Computed values

gaseous CFClI2, name: chlorofluorodiiodomethane | G0W0@ωB97X-D3(BJ)//ωB97X-D3(BJ) | binding energy of occupied level 1 counted down from the HOMO, degenerate levels counted once 9.7 eV | binding energy of occupied level 2 counted down from the HOMO, degenerate levels counted once 10.1 eV | binding energy of occupied level 3 counted down from the HOMO, degenerate levels counted once 10.5 eV | binding energy of occupied level 4 counted down from the HOMO, degenerate levels counted once 10.9 eV | binding energy of occupied level 5 counted down from the HOMO, degenerate levels counted once 11.4 eV | binding energy of occupied level 6 counted down from the HOMO, degenerate levels counted once 12.7 eV
gaseous TeH(OMe), name: hydrido(methoxo)tellurium | G0W0@ωB97X-D3(BJ)//ωB97X-D3(BJ) | binding energy of occupied level 1 counted down from the HOMO, degenerate levels counted once 8.5 eV
gaseous Hf(NiPr2)(OMe)3, name: (diisopropylamido)trimethoxohafnium | G0W0@ωB97X-D3(BJ)//ωB97X-D3(BJ) (remark: not checked against measurements) | binding energy of occupied level 1 counted down from the HOMO, degenerate levels counted once 7.7 eV | binding energy of occupied level 2 counted down from the HOMO, degenerate levels counted once 9.9 eV | binding energy of occupied level 3 counted down from the HOMO, degenerate levels counted once 10.1 eV | binding energy of occupied level 4 counted down from the HOMO, degenerate levels counted once 10.3 eV | binding energy of occupied level 5 counted down from the HOMO, degenerate levels counted once 10.8 eV | binding energy of occupied level 6 counted down from the HOMO, degenerate levels counted once 11.0 eV
gaseous LaCl3(PH3), name: trichloro(phosphine)lanthanum | G0W0@ωB97X-D3(BJ)//ωB97X-D3(BJ) (remark: not checked against measurements) | binding energy of occupied level 1 counted down from the HOMO, degenerate levels counted once 11.0 eV | binding energy of occupied level 2 counted down from the HOMO, degenerate levels counted once 11.3 eV | binding energy of occupied level 3 counted down from the HOMO, degenerate levels counted once 11.8 eV | binding energy of occupied level 4 counted down from the HOMO, degenerate levels counted once 12.2 eV | binding energy of occupied level 5 counted down from the HOMO, degenerate levels counted once 15.3 eV | binding energy of occupied level 6 counted down from the HOMO, degenerate levels counted once 22.4 eV
gaseous GeMe3(NEt2), name: (diethylamino)trimethylgermane | G0W0@ωB97X-D3(BJ)//ωB97X-D3(BJ) | binding energy of occupied level 1 counted down from the HOMO, degenerate levels counted once 7.9 eV | binding energy of occupied level 2 counted down from the HOMO, degenerate levels counted once 10.6 eV | binding energy of occupied level 3 counted down from the HOMO, degenerate levels counted once 10.9 eV | binding energy of occupied level 4 counted down from the HOMO, degenerate levels counted once 12.1 eV | binding energy of occupied level 5 counted down from the HOMO, degenerate levels counted once 12.6 eV | binding energy of occupied level 6 counted down from the HOMO, degenerate levels counted once 12.9 eV
gaseous Rh(EtCp)2, name: bis(ethylcyclopentadienyl)rhodium | G0W0@ωB97X-D3(BJ)//ωB97X-D3(BJ) (remark: not checked against measurements) | binding energy of occupied level 1 counted down from the HOMO, degenerate levels counted once 4.8 eV | binding energy of occupied level 2 counted down from the HOMO, degenerate levels counted once 7.7 eV | binding energy of occupied level 3 counted down from the HOMO, degenerate levels counted once 8.0 eV | binding energy of occupied level 4 counted down from the HOMO, degenerate levels counted once 8.1 eV | binding energy of occupied level 5 counted down from the HOMO, degenerate levels counted once 8.2 eV | binding energy of occupied level 6 counted down from the HOMO, degenerate levels counted once 8.3 eV
gaseous Co(NH2)(cod), name: amido(1,5-cyclooctadiene)cobalt | G0W0@ωB97X-D3(BJ)//ωB97X-D3(BJ) (remark: not checked against measurements) | binding energy of occupied level 1 counted down from the HOMO, degenerate levels counted once 6.8 eV | binding energy of occupied level 2 counted down from the HOMO, degenerate levels counted once 7.0 eV | binding energy of occupied level 3 counted down from the HOMO, degenerate levels counted once 7.2 eV | binding energy of occupied level 4 counted down from the HOMO, degenerate levels counted once 7.3 eV | binding energy of occupied level 5 counted down from the HOMO, degenerate levels counted once 7.7 eV | binding energy of occupied level 6 counted down from the HOMO, degenerate levels counted once 8.0 eV
gaseous TaF5, name: tantalum pentafluoride | G0W0@ωB97X-D3(BJ)//ωB97X-D3(BJ) (remark: not checked against measurements) | binding energy of occupied level 1 counted down from the HOMO, degenerate levels counted once 15.4 eV | binding energy of occupied level 2 counted down from the HOMO, degenerate levels counted once 15.6 eV | binding energy of occupied level 3 counted down from the HOMO, degenerate levels counted once 16.5 eV | binding energy of occupied level 4 counted down from the HOMO, degenerate levels counted once 17.8 eV | binding energy of occupied level 5 counted down from the HOMO, degenerate levels counted once 17.9 eV | binding energy of occupied level 6 counted down from the HOMO, degenerate levels counted once 18.3 eV
gaseous SnH3Ph, name: trihydrido(phenyl)tin | G0W0@ωB97X-D3(BJ)//ωB97X-D3(BJ) | binding energy of occupied level 1 counted down from the HOMO, degenerate levels counted once 9.3 eV
gaseous Mo(NCMe)2, name: bis(acetonitrile)molybdenum | G0W0@ωB97X-D3(BJ)//ωB97X-D3(BJ) (remark: not checked against measurements) | binding energy of occupied level 1 counted down from the HOMO, degenerate levels counted once 7.7 eV | binding energy of occupied level 2 counted down from the HOMO, degenerate levels counted once 7.9 eV | binding energy of occupied level 3 counted down from the HOMO, degenerate levels counted once 8.0 eV | binding energy of occupied level 4 counted down from the HOMO, degenerate levels counted once 8.2 eV | binding energy of occupied level 5 counted down from the HOMO, degenerate levels counted once 8.3 eV | binding energy of occupied level 6 counted down from the HOMO, degenerate levels counted once 8.7 eV
gaseous Fe(CO)3(thf), name: tricarbonyl(tetrahydrofuran)iron | G0W0@ωB97X-D3(BJ)//ωB97X-D3(BJ) (remark: not checked against measurements) | binding energy of occupied level 1 counted down from the HOMO, degenerate levels counted once 6.6 eV | binding energy of occupied level 2 counted down from the HOMO, degenerate levels counted once 6.9 eV | binding energy of occupied level 3 counted down from the HOMO, degenerate levels counted once 7.4 eV | binding energy of occupied level 4 counted down from the HOMO, degenerate levels counted once 7.9 eV | binding energy of occupied level 5 counted down from the HOMO, degenerate levels counted once 8.3 eV | binding energy of occupied level 6 counted down from the HOMO, degenerate levels counted once 11.7 eV
gaseous Ga(NMe2)2, name: bis(dimethylamido)gallium | G0W0@ωB97X-D3(BJ)//ωB97X-D3(BJ) (remark: not checked against measurements) | binding energy of occupied level 1 counted down from the HOMO, degenerate levels counted once 7.4 eV | binding energy of occupied level 2 counted down from the HOMO, degenerate levels counted once 8.0 eV | binding energy of occupied level 3 counted down from the HOMO, degenerate levels counted once 8.4 eV | binding energy of occupied level 4 counted down from the HOMO, degenerate levels counted once 8.7 eV | binding energy of occupied level 5 counted down from the HOMO, degenerate levels counted once 11.0 eV | binding energy of occupied level 6 counted down from the HOMO, degenerate levels counted once 11.3 eV